Q: What does r2SCAN give for Al2BeSiN4 (I-42m) (at 300 K)?
A: The frequency below which heat is carried (50%) is 192 cm-1 and the frequency below which heat is carried (90%) is 366 cm-1.

Q: What does r2SCAN give for AlScCa2S5 (Cmc21) (at 300 K)?
A: The frequency below which heat is carried (50%) is 74 cm-1 and the frequency below which heat is carried (90%) is 223 cm-1.

Task: estimate the r2SCAN+rVV10 result for AsS2 (P21) (at 300 K).
Answer: frequency below which heat is carried (50%) 33 cm-1 and frequency below which heat is carried (90%) 63 cm-1

Q: What does r2SCAN+rVV10 give for Li2C2N8·2H2O (P-1) (at 300 K)?
A: The frequency below which heat is carried (50%) is 63 cm-1 and the frequency below which heat is carried (90%) is 140 cm-1.

Q: What does r2SCAN give for Li6UO6 (R-3m) (at 300 K)?
A: The frequency below which heat is carried (50%) is 65 cm-1 and the frequency below which heat is carried (90%) is 191 cm-1.

Q: What does r2SCAN give for Sn2In2CuAgS8 (Imm2) (at 300 K)?
A: The frequency below which heat is carried (50%) is 32 cm-1 and the frequency below which heat is carried (90%) is 136 cm-1.

Q: What does r2SCAN+rVV10 give for leiteite (zinc metaarsenite) (at 300 K)?
A: The frequency below which heat is carried (50%) is 48 cm-1 and the frequency below which heat is carried (90%) is 123 cm-1.

Q: What does r2SCAN give for LaGa3B4O12 (R32) (at 300 K)?
A: The frequency below which heat is carried (50%) is 82 cm-1 and the frequency below which heat is carried (90%) is 203 cm-1.

Q: What does r2SCAN give for MnMgCa2Se4 (P2/m) (at 300 K)?
A: The frequency below which heat is carried (50%) is 67 cm-1 and the frequency below which heat is carried (90%) is 148 cm-1.

Task: estimate the r2SCAN result for CuZnPdO4 (Imma) (at 300 K).
Answer: frequency below which heat is carried (50%) 61 cm-1 and frequency below which heat is carried (90%) 155 cm-1

Task: estimate the r2SCAN result for Sr4NaSb3O12 (P21/c) (at 300 K).
Answer: frequency below which heat is carried (50%) 50 cm-1 and frequency below which heat is carried (90%) 213 cm-1

Q: What does r2SCAN give for calcium magnesium silicide (Pnma) (at 300 K)?
A: The frequency below which heat is carried (50%) is 89 cm-1 and the frequency below which heat is carried (90%) is 201 cm-1.

Q: What does r2SCAN give for α-manganese monoselenide (at 300 K)?
A: The frequency below which heat is carried (50%) is 66 cm-1 and the frequency below which heat is carried (90%) is 138 cm-1.

Q: What does r2SCAN give for Ba2Ge (Pnma) (at 600 K)?
A: The frequency below which heat is carried (50%) is 25 cm-1 and the frequency below which heat is carried (90%) is 85 cm-1.

Task: estimate the r2SCAN result for sodium aluminum molybdate (C2/c) (at 300 K).
Answer: frequency below which heat is carried (50%) 68 cm-1 and frequency below which heat is carried (90%) 338 cm-1

Q: What does r2SCAN give for FeMoGe (F-43m) (at 600 K)?
A: The frequency below which heat is carried (50%) is 130 cm-1 and the frequency below which heat is carried (90%) is 224 cm-1.

Task: estimate the r2SCAN result for Lu15ScO24 (C2) (at 300 K).
Answer: frequency below which heat is carried (50%) 49 cm-1 and frequency below which heat is carried (90%) 95 cm-1

Q: What does r2SCAN give for FeLa4OS6 (Cm) (at 300 K)?
A: The frequency below which heat is carried (50%) is 32 cm-1 and the frequency below which heat is carried (90%) is 134 cm-1.

Q: What does r2SCAN give for MgIn2B2O6 (P-1) (at 300 K)?
A: The frequency below which heat is carried (50%) is 58 cm-1 and the frequency below which heat is carried (90%) is 200 cm-1.

Task: estimate the r2SCAN result for Nb2B3 (Cmcm) (at 300 K).
Answer: frequency below which heat is carried (50%) 144 cm-1 and frequency below which heat is carried (90%) 202 cm-1

Q: What does r2SCAN+rVV10 give for Mg2BaSb2 (I4/mmm) (at 600 K)?
A: The frequency below which heat is carried (50%) is 55 cm-1 and the frequency below which heat is carried (90%) is 249 cm-1.

Q: What does r2SCAN give for NiCo7Si16 (Fm-3m) (at 300 K)?
A: The frequency below which heat is carried (50%) is 112 cm-1 and the frequency below which heat is carried (90%) is 255 cm-1.

Task: estimate the r2SCAN+rVV10 result for Na2Pt(OH)6 (P-3) (at 300 K).
Answer: frequency below which heat is carried (50%) 49 cm-1 and frequency below which heat is carried (90%) 161 cm-1

Task: estimate the r2SCAN result for zinc carbodiimide (I-42d) (at 300 K).
Answer: frequency below which heat is carried (50%) 53 cm-1 and frequency below which heat is carried (90%) 123 cm-1

Q: What does r2SCAN give for perovskite dysprosium orthogallate (at 300 K)?
A: The frequency below which heat is carried (50%) is 66 cm-1 and the frequency below which heat is carried (90%) is 218 cm-1.

Task: estimate the r2SCAN result for MnGe (P213) (at 300 K).
Answer: frequency below which heat is carried (50%) 55 cm-1 and frequency below which heat is carried (90%) 133 cm-1

Q: What does r2SCAN+rVV10 give for Ba6PdS5 (C2/m) (at 600 K)?
A: The frequency below which heat is carried (50%) is 33 cm-1 and the frequency below which heat is carried (90%) is 75 cm-1.

Q: What does r2SCAN give for SrHfB2O6 (R-3) (at 300 K)?
A: The frequency below which heat is carried (50%) is 59 cm-1 and the frequency below which heat is carried (90%) is 160 cm-1.

Task: estimate the r2SCAN+rVV10 result for MnSbSe4 (P2/m) (at 600 K).
Answer: frequency below which heat is carried (50%) 51 cm-1 and frequency below which heat is carried (90%) 99 cm-1

Q: What does r2SCAN give for WYN3 (Pm) (at 600 K)?
A: The frequency below which heat is carried (50%) is 74 cm-1 and the frequency below which heat is carried (90%) is 205 cm-1.

Q: What does r2SCAN+U give for MnRuO4 (I41md) (at 300 K)?
A: The frequency below which heat is carried (50%) is 103 cm-1 and the frequency below which heat is carried (90%) is 229 cm-1.

Task: estimate the r2SCAN result for β-iron disilicide (at 600 K).
Answer: frequency below which heat is carried (50%) 142 cm-1 and frequency below which heat is carried (90%) 310 cm-1